Compound	Space group	Case	Method	Remark	E$_{surf}$ [J m-2]
monoclinic La$_{2}$BeO$_{4}$ (100) surface	#14	-	r2SCAN meta-GGA	perhaps lowered by a distortion	0.96
NaTlGa2Te3	C2/m	(131) surface	r2SCAN+rVV10	-	0.35